Formula	System	Functional	Remark	Result
reduced-density amorphous SiO2	one He atom, one amorphous cell, at its Si8O8 ring bottleneck, nearest atom 2.31 Å from the center in the gas-free matrix, minimum penetrant–matrix distance He–O 2.44 Å	rev-vdW-DF2 on r²SCAN+rVV10 geometries	not checked against measurements; the glass is a bond-switching model	percolation barrier for permeation through the glass, measured from the free gas 0.15 eV; activation energy for diffusion, from the most stable site to the top of the easiest path through the glass 0.19 eV
bare RuAl(110)	surface Ru atom (bonded to 6 Al and 4 Ru, and to N of the adsorbate; 0.2 Å above the adsorbate-free surface's top heavy atom) beside intact adsorbed N2O, coverage 1.00 per nm²	RPBE ΔSCF on r²SCAN+rVV10 geometries	its lab check passed, but had no case like this; at best metastable, as a reacted form is lower	ΔBE(Ru 3d5/2) vs. the substrate peak 0.72 eV
baddeleyite-type HfO2	Li_Hf, spin state with total moment 0 μB for defect charge -1 and 1 μB for defect charge -2, metastable form of the defect at charge -2	HISS	one charge is never the lowest (negative U); one vibration describes it poorly; the host also self-traps holes; from an extrapolated curve; such barriers missed their lab check, and real ones can be far lower	hole capture barrier from Marcus theory (initial charge state -2) 0.16 eV
aqueous half-reaction [SnCl4(OH)2]²⁻ + 2 H⁺ + 2 e⁻ ⇌ [SnCl4]²⁻ + 2 H2O	-	PBE0-D3(BJ)/SMD//B3LYP-D4 with 12 explicit outer waters	the method's mean absolute error on like measurements is 0.19 V; a species may have a lower form	standard reduction potential vs. SHE 0.39 V